| Crystal | Theory | Remark | ΔH‡ (298 K, singlet path, vs. separated reactants) [kJ/mol] |
|---|---|---|---|
| the gas-phase ligand exchange Si(CH3)3(N(CH3)2) + AlH3 → SiH(CH3)3 + AlH2(N(CH3)2) | r²SCAN-D4//ωB97X-D3(BJ) | not checked against measurements | -27.3 |
| gas-phase conversion of GeCl₄ to GeCl₃SiH₃ via silylation by Si₂H₆ with release of SiH₃Cl | r²SCAN-D4//ωB97X-D3(BJ) | not checked against measurements | 205.5 |